DFT results

1. a-HfO2 with an OH site density of 6.7 sites/nm², HfI4 adsorbed on a full inhibitor layer of (dimethylamino)trimethylsilane (bound by SiMe3(NMe2) + H* → SiC3H9* + C2H7N; 2.5 per nm²), 1.19 nm² cell: transition-state theory on optB88-vdW//r2SCAN+rVV10 (remark: not checked against measurements; one patch of a glass that a learned potential made; with estimated vibrations) Arrhenius activation energy of molecular desorption (250 °C) 0.96 eV, log10 of the rate constant of molecular desorption in s⁻¹ (150 °C) 7.2, log10 of the rate constant of molecular desorption in s⁻¹ (250 °C) 9.4, log10 of the rate constant of molecular desorption in s⁻¹ (350 °C) 10.8
2. pristine TiN(100), diethylzinc adsorbed on a full inhibitor layer of aniline (bound by aniline → C6H6N* + ½ H2; 4.5 per nm²), less one molecule per cell,, 1.78 nm² cell, gas at 10 Pa: transition-state theory on rev-vdW-DF2//r2SCAN+rVV10 (remark: not checked against measurements; its electronic state is in doubt; with estimated vibrations) log10 of the equilibrium fractional coverage by the intact molecule, ignoring reactions (250 °C) -6.9